At the r2SCAN meta-GGA level, zincblende GaN (carriers: holes, per-atom: 0.05) shows a superconducting Tc at 0.05 holes/atom (r2SCAN) of 0.0 K, a superconducting critical temperature Tc at a hole doping of 0.05 per atom (anisotropic theory, r2SCAN) of 0.0 K, an EPC constant λ at a p-type doping level of 0.05 holes/atom (r2SCAN) of 0.16 and a r2SCAN logarithmically averaged phonon energy ħω_log at a doping of 0.05 holes per atom of 36.8 meV.

At the r2SCAN meta-GGA level, ordered In0.125Ga0.875N [P3m1, #156] (carriers: holes, per-atom: 0.05) shows a superconducting Tc at 0.05 holes/atom (r2SCAN) of 0.2 K, a superconducting critical temperature Tc at a hole doping of 0.05 per atom (anisotropic theory, r2SCAN) of 3.4 K, an EPC constant λ at a p-type doping level of 0.05 holes/atom (r2SCAN) of 0.31 and a r2SCAN logarithmically averaged phonon energy ħω_log at a doping of 0.05 holes per atom of 25.2 meV.

According to r2SCAN meta-GGA, GeAs2 [P-421m] (carriers: holes, per-atom: 0.05) has a superconducting Tc at 0.05 holes/atom (r2SCAN) of 0.0 K, a superconducting critical temperature Tc at a hole doping of 0.05 per atom (anisotropic theory, r2SCAN) of 0.0 K, an EPC constant λ at a p-type doping level of 0.05 holes/atom (r2SCAN) of 0.23 and a r2SCAN logarithmically averaged phonon energy ħω_log at a doping of 0.05 holes per atom of 10.9 meV.

At the r2SCAN meta-GGA level, NaYAg3Sc3Se8 [R-3m] (carriers: holes, per-atom: 0.05) shows a superconducting Tc at 0.05 holes/atom (r2SCAN) of 1.7 K, a superconducting critical temperature Tc at a hole doping of 0.05 per atom (anisotropic theory, r2SCAN) of 1.7 K, an EPC constant λ at a p-type doping level of 0.05 holes/atom (r2SCAN) of 0.62 and a r2SCAN logarithmically averaged phonon energy ħω_log at a doping of 0.05 holes per atom of 6.8 meV.